DFT results

compound, space group, case, theory, remark, result
Cd6SSe5, P31m, "(10-10) surface, 19.2 Å film", HSE06, -, mean distance to the nearest neighbour 2.596 Å; distance between the film's outermost nuclei 17.62 Å; shortest distance between two atoms 2.530 Å
Hf₂ZrN₄, "Cmcm, orthorhombic", "neutral vacant nitrogen site (next to 3 Hf and 2 Zr), 42-atom supercell, referenced to the pure elements", r2SCAN, doubtful, formation energy 3.14 eV
Hf3Zr2CN4, C2/m, "neutral Hf vacancy (site 1 of 2), 30-atom cell, from the pure elements", r2SCAN, doubtful: it includes the strain energy of another functional's geometry, formation energy 2.45 eV
HgAl2S4, I-4, "neutral Al vacancy (site 1 of 2), 35-atom cell", PBEsol, -, net spin moment of the cell 1 μB; largest spin moment on one atom 0.210 μB
Mg₃YCu₈, "Cm, monoclinic", "neutral magnesium-on-copper antisite (site 4 of 4), 36-atom supercell, referenced to the pure elements", OFR2, doubtful: it includes the strain energy of another functional's geometry, formation energy 0.40 eV
BeZn₂TeSe₂, "Cm, monoclinic", -, PBE0+SOC, -, energy of mixing from BeZn2Te3 and BeZn2Se3 in the P3m1 structure 17.47 meV/atom
(100)-oriented TiPt₃ surface, "I4/mmm, tetragonal", 7.8 Å thick, PET-OMAD-S (machine-learned potential), -, surface energy 2.37 J/m2
(001)-oriented TiNb₂ surface, "Cmcm, orthorhombic", 7.1 Å thick, r2SCAN, -, density of states within about 0.2 eV of the Fermi level 1.250 states/eV per atom
Sr2V2O7, C2/m, "Ta substituting for V, 1 in 6", r2SCAN, -, substitution energy -0.95 eV
BaSrZrTiO₆, "F4̄3m, cubic", -, PBEsol+U, -, volume 13.4 Å³/atom
PdPtSn₂S₈, "P1̄, triclinic", -, LDA, -, volume 19.3 Å³/atom
Cu₂ZnSiSTe₃, "Cm, monoclinic", "zinc-site cadmium, 1-in-4 replacement", DD-r²SCANH, -, calculated widest gap near the Fermi level 1.129 eV; calculated gap between filled and empty levels 1.129 eV